Computed values

orthorhombic AgAu₃Rb₃ [No. 63] by r²SCAN+rVV10 => magnetic moment per atom 0.00 μB per atom